{"formula": "VTa3Se8", "case": "sheet", "xc": "LDA", "remark": "doubtful", "net spin moment [Bohr magnetons per atom]": 0.03}
{"formula": "Y3GeN3O2", "sg": "No. 42", "xc": "revTPSS", "conduction-band effective mass [m₀]": 0.68}
{"formula": "TiZrHfPb3O9", "sg": "No. 156", "xc": "PBE", "remark": "doubtful: it includes the strain energy of another functional's geometry", "E_form [eV/atom]": -2.40}
{"formula": "W3CsCl9", "sg": "No. 147", "case": "+1.6% (0001) biaxial strain", "xc": "PBEsol", "volume [Å³ per atom]": 26.7}
{"formula": "ZnWO4", "sg": "P2/c", "case": "+2% biaxial strain in the (100) plane", "xc": "PBE0@PBE", "computed bandgap energy [eV]": 5.29}
{"formula": "Ni3FeZr2", "sg": "No. 166", "xc": "PET-OMat-S (machine-learned potential)", "shear modulus (VRH average) [GPa]": 58.58, "modulus of elasticity (Hill average) [GPa]": 152.3, "C11 [GPa]": 192.5, "C12 [GPa]": 64.98, "C13 [GPa]": 99.96, "C33 [GPa]": 254.4}
{"formula": "Gd2SSe2", "sg": "No. 187", "xc": "MACE-MPA-0 (machine-learned potential)", "frequency of the lowest Γ-point optical mode (negative values denote imaginary frequencies) [cm^-1]": -47.16}
{"formula": "PtTiSiGe", "sg": "No. 26", "case": "under biaxial strain of +4.5% in the (001) plane, other dimensions fixed", "xc": "r2SCAN", "remark": "doubtful", "distance from Pt to its farthest first-shell neighbor [angstrom]": 2.693}
{"formula": "TiTaC2", "sg": "Pmmn", "xc": "r²SCAN+SOC", "volume [Å³ per atom]": 10.6}
{"formula": "SnNbPb2O6", "sg": "No. 123", "xc": "PBEsol", "lattice parameter a [angstrom]": 4.077, "c [angstrom]": 8.152, "theoretical density [g/cm3]": 8.850, "⟨d_NN⟩ [angstrom]": 2.182}
{"formula": "GePtS2Se2", "sg": "No. 10", "case": "using the HfPtS2Se2 cell parameters", "xc": "rVV10", "⟨d_NN⟩ [angstrom]": 2.478, "average nearest-neighbor distance at the 6-coordinate Ge site [angstrom]": 2.538}
{"formula": "Sc2Te3", "case": "sheet", "xc": "HSE06", "computed lowest direct bandgap [eV]": 1.987}
{"formula": "Si2AsP", "case": "sheet, +1% biaxial strain in its plane", "xc": "HSE06@PBE", "computed bandgap energy [eV]": 2.41}
{"formula": "BiAgCl4", "case": "sheet", "xc": "HSE06@PBE", "ionization energy [eV]": 7.38}
{"formula": "wurtzite zinc oxide", "sg": "No. 186", "xc": "PBEsol", "remark": "doubtful", "static dielectric constant": 10.5, "lab value": "static permittivity 8.5 (wurtzite, 298 K)"}
{"formula": "ZrHfS2Se2", "sg": "No. 5", "case": "50% unlike-species pairs, C2 ordering", "xc": "PBEsol", "energy per atom referenced to the C2-ordered phase with 67% unlike pairs [meV/atom]": -0.250}